DFT results

When double perovskite Ba2CuO6Os is calculated with r2SCAN (remark: the magnetic order is undecided), the magnetic moment per atom is 0.10 Bohr magnetons per atom.